Computed values

PBEsol predicts that the band of the scissor of CH2 bonded to two Mo and O (one mode per cell) at the reacting site after the step OMe* → H2C=O* + H* (earlier: OMe is adsorbed alone) on adsorbate-free Mo(110) (A_cell = 1.1 nm²) (remark: such values missed their lab check in r2SCAN+rVV10; the product may have lower forms) has a harmonic vibrational frequency of 1367 1/cm.
r²SCAN+rVV10 gives the band of the antisymmetric Si-Cl stretch of Cl bonded to Si (one mode per cell) at the reacting site after the step SiH2Cl2(g) → SiHCl2* + H* (at an adatom and the nearest rest atom (bare Si and bare Si)) on clean Si(111) 2×2 adatom reconstruction (A_cell = 1.5 nm²) (remark: the product may have lower forms) a harmonic vibrational frequency of 562 1/cm.
r²SCAN+rVV10 gives the band of the symmetric Si-C stretch of CH3 bonded to Si (one mode per cell) at the reacting site before the step SiMe3* → SiMe2* + Me* (earlier: SiMe3(NMe2) dissociates at its bond to NMe2) on adsorbate-free Al(111) (A_cell = 1.1 nm²) (remark: such values missed their lab check in r2SCAN+rVV10) a harmonic vibrational frequency of 616 1/cm and a harmonic frequency of the deuterated isotopologue (D replacing H) of 554 1/cm.
PBEsol predicts that the band of the Si-O stretch of OH bonded to Si (the lower in wavenumber of 2 such; 10 modes per cell) at the reacting site before the step O-H* + HfCl4 → O-HfCl3* + HCl on 4H-SiC(0001), with one OH on each top Si atom (1.0 nm² cell) (remark: an idealized termination) has a mean harmonic wavenumber weighted by IR intensity of 832 1/cm.
r2SCAN predicts that a N interstitial adjacent to a B dopant on a Ga site in GaN (charge +2, Cs symmetry, local vibrational mode: the 11th highest of 11, in a phonon gap) (remark: its lab check passed, but had no case like this) has a harmonic frequency of 400 1/cm, a harmonic vibrational frequency with the defect's ¹⁴N replaced by ¹⁵N of 397 1/cm and a harmonic vibrational frequency with the defect's ¹¹B replaced by ¹⁰B of 401 1/cm.
r2SCAN gives a Si dopant on a Ga site adjacent to an O dopant on an As site in GaAs (charge +2, Cs symmetry, local vibrational mode: the 3rd highest of 4) a harmonic frequency of 394 1/cm, an ω_harm (64-site cell, 1 k-point) of 399 1/cm, a harmonic wavenumber for ²⁸Si → ³⁰Si isotopic substitution at the Si atom of the defect of 388 1/cm and a harmonic LVM frequency with the defect's ¹⁶O replaced by ¹⁸O of 384 1/cm.
r²SCAN+rVV10 gives the band of the bend of OH bonded to Ge (the higher in wavenumber of 2 such; one mode per cell) at the reacting site after the step Ge-O-H* + HfCl4 → Ge-O-HfCl3* + HCl (earlier: GeCl4 binds at O-H and loses Cl as HCl, then H2O replaces the grafted group's Cl with OH, releasing HCl (three times)) on (101)-oriented alpha-cristobalite SiO₂ with 4.9 Q3 Si-OH surface sites per nm² (A_cell = 1.6 nm²) (remark: such values missed their lab check in r2SCAN+rVV10; the product may have lower forms) a harmonic vibrational frequency of 1261 1/cm.
r²SCAN+rVV10 predicts that the band of the twist of CH2 bonded to C and two Ru (one mode per cell) at the reacting site after the step Et* → CH2=CH2* + H* (earlier: Et is adsorbed alone) on bare Ru(0001) (1.0 nm² cell) (remark: such values missed their lab check in r2SCAN+rVV10; the product may have lower forms) has a harmonic vibrational frequency of 842 1/cm and a harmonic frequency of the deuterated isotopologue (D replacing H) of 599 1/cm.
PBEsol predicts that the band of the bend of CH bonded to two C and Ru (mixed with the C-C stretch of CH bonded to two C and Ru; the 2nd highest in wavenumber of 4 such; 2 modes per cell) at the reacting site after the step N-H* + RuCp2 → N-Ru(C5H5)* + CpH on β-Si3N4(0001) with 6.0 NH2 and 6.0 NH per nm² (1.5 nm² cell) (remark: such values missed their lab check in r2SCAN+rVV10; the product may have lower forms) has a mean harmonic wavenumber weighted by IR intensity of 1024 1/cm.
PBEsol at r²SCAN's lattice predicts that Te on P's site next to interstitial H in zinc-blende GaP (F-43m) (charge 0, C3v symmetry, local vibrational mode: the highest of 2, mainly a stretch of Ga-H) (remark: the cell may be too small) has an ω_harm (64-site cell, 1 k-point) of 1548 1/cm.
PBEsol at r²SCAN's lattice gives a S dopant on an O site adjacent to a N dopant on an O site in ZnO (charge -1, C1 symmetry, local vibrational mode: the 2nd highest of 4) (remark: its lab check passed, but had no case like this) a harmonic frequency of 624 1/cm.
r²SCAN+rVV10 predicts that the band of the rock of CH3 bonded to Si (the 3rd highest in wavenumber of 3 such; one mode per cell) at the reacting site after the step Ge-H* + SiMe3(NMe2) → Ge-SiMe3* + HNMe2 on H–Ge(111) (one Ge–H bond per surface Ge) (A_cell = 1.2 nm²) (remark: the product may have lower forms) has a harmonic vibrational frequency of 683 1/cm and a harmonic frequency of the deuterated isotopologue (D replacing H) of 512 1/cm.